{"compound": "CaAu₂In₂", "space_group": "P-1, No. 2", "system": "point defect Tl_{In} (5-fold site), sublattice concentration 1/12", "method": "PET-OMat-S (machine-learned potential)", "substitutional energy [eV]": 0.49}
{"compound": "Ag₂ZnSnS₄", "space_group": "I-42m, No. 121", "system": "point defect W_{Sn}, sublattice concentration 1/4", "method": "r2SCAN+rVV10", "remark": "doubtful: it includes the strain energy of another functional's geometry", "substitutional energy [eV]": 1.23}
{"compound": "Hf₄MoC₃N₂", "space_group": "R-3m, No. 166", "system": "point defect B_{N}, sublattice concentration 1/6", "method": "HSE", "remark": "doubtful: it includes the strain energy of another functional's geometry", "substitutional energy [eV]": 2.55}
{"compound": "A15 Nb3Pt", "space_group": "Pm-3n", "system": "Mn substituting for Pt, 1 in 8", "method": "HSE", "substitutional energy [eV]": 3.15}
{"compound": "Ba2HfOS3", "space_group": "Immm", "system": "Br substituting for S (next to 1 Hf), 1 in 15", "method": "PET-OMat-S (machine-learned potential)", "substitutional energy [eV]": -0.07}
{"compound": "Pd2In3", "space_group": "P-3m1", "system": "Ta substituting for Pd, 1 in 12", "method": "r2SCAN+SOC", "remark": "doubtful: it includes the strain energy of another functional's geometry", "substitutional energy [eV]": 2.91}
{"compound": "Au4AgCu2", "space_group": "Pbam", "system": "Pd substituting for Au (12-fold site), 1 in 16", "method": "r2SCAN+D3(BJ)-ATM", "substitutional energy [eV]": -0.20}
{"compound": "Y3InN2", "space_group": "P63/mmc", "system": "Lu substituting for Y (3-fold site), 1 in 18", "method": "PET-MAD-S 1.6 (machine-learned potential)", "substitutional energy [eV]": -0.02}
{"compound": "WMo₂S₃Se₃", "space_group": "P3m1, No. 156", "system": "point defect Ta_{Mo} (next to 3 S and 3 Se), sublattice concentration 1/8", "method": "r2SCAN+rVV10", "substitutional energy [eV]": -0.57}
{"compound": "α-PbO₂", "system": "point defect Ge_{Pb}, sublattice concentration 1/8", "method": "LAK", "remark": "doubtful: it includes the strain energy of another functional's geometry", "substitutional energy [eV]": -1.55}
{"compound": "geikielite (MgTiO₃)", "space_group": "R-3, No. 148", "system": "point defect Ru_{Mg}, sublattice concentration 1/8", "method": "GGA-PBEsol", "substitutional energy [eV]": 5.42}
{"compound": "CeRh₂Si₂", "space_group": "I4/mmm, No. 139", "system": "point defect Co_{Rh}, sublattice concentration 1/10", "method": "MACE-MPA-0 (machine-learned potential)", "substitutional energy [eV]": 0.80}
{"compound": "Pt₂Te₃", "space_group": "R-3m, No. 166", "system": "point defect Ni_{Pt} (next to 6 Te), sublattice concentration 1/16", "method": "N12", "remark": "doubtful: it includes the strain energy of another functional's geometry", "substitutional energy [eV]": 0.56}
{"compound": "Y6Co2Zn", "space_group": "Immm", "system": "Fe substituting for Co (9-fold site), 1 in 8", "method": "GGA-PBEsol", "remark": "doubtful: the cells may be in different spin or electronic states, so their differences needn't come from the stated change", "substitutional energy [eV]": 0.57}
{"compound": "WPt₆Cu", "space_group": "P4/mmm, No. 123", "system": "point defect Ag_{Cu}, sublattice concentration 1/4", "method": "HSE", "remark": "doubtful: it includes the strain energy of another functional's geometry", "substitutional energy [eV]": 0.61}
{"compound": "chalcopyrite AgInTe₂", "system": "point defect P_{In}, sublattice concentration 1/8", "method": "GGA-PBEsol", "substitutional energy [eV]": 2.14}
{"compound": "AgAl", "space_group": "R-3m", "system": "Cd substituting for Al (next to 3 Ag and 9 Al), 1 in 16", "method": "r²SCAN", "substitutional energy [eV]": 0.57}
{"compound": "cubic SrTiO₃", "system": "point defect Bi_{Sr}, sublattice concentration 1/8", "method": "PET-OMat-S (machine-learned potential)", "substitutional energy [eV]": 5.25}
{"compound": "fischesserite Ag₃AuSe₂", "system": "point defect Mg_{Au}, sublattice concentration 1/4", "method": "mBEEF", "remark": "doubtful: it includes the strain energy of another functional's geometry", "substitutional energy [eV]": -0.56}
{"compound": "Cs₃MnO₃", "space_group": "P1, No. 1", "system": "point defect Sr_{Cs} (5-fold site), sublattice concentration 1/12", "method": "optPBE-vdW", "remark": "doubtful: it includes the strain energy of another functional's geometry", "substitutional energy [eV]": -0.68}
{"compound": "Ti₂Ni₂Ag", "space_group": "P4/mbm, No. 127", "system": "point defect Ta_{Ti}, sublattice concentration 1/12", "method": "LDA", "remark": "doubtful: it includes the strain energy of another functional's geometry", "substitutional energy [eV]": 0.61}
{"compound": "V₈Ru", "space_group": "I4/mmm, No. 139", "system": "point defect Nb_{V} (next to 2 Ru and 6 V), sublattice concentration 1/24", "method": "r2SCAN+rVV10", "substitutional energy [eV]": 0.36}
{"compound": "Ta₂PdS₆", "space_group": "C2/m, No. 12", "system": "point defect Si_{S} (site 3 of 3), sublattice concentration 1/18", "method": "rVV10", "substitutional energy [eV]": 2.52}
{"compound": "Hf2TiGeO8", "space_group": "Pmmm", "system": "Nb substituting for Ti, 1 in 4", "method": "GGA-PBEsol", "substitutional energy [eV]": 1.41}